Simulation summary

| crystal | space group | case | theory | remark | shear modulus (Hill average) [GPa] | Young's modulus (Hill average) [GPa] | elastic constant C11 [GPa] | elastic constant C12 [GPa] | elastic constant C13 [GPa] | elastic constant C33 [GPa] |
|---|---|---|---|---|---|---|---|---|---|---|
| Nb2Ga intermetallic | I4/mmm | constrained to the Nb2Sn lattice | DFT (PBEsol) | doubtful: differences from other cells or methods may come from unequal k-meshes, smearings or other settings | 44.97 | 117.6 | 164.2 | 92.47 | 64.79 | 151.6 |
| Mn3CoIn4 intermetallic | P4/mmm | - | MACE-MPA-0 (machine-learned potential) | - | 34.67 | 90.49 | 107.3 | 59.31 | 67.73 | 93.07 |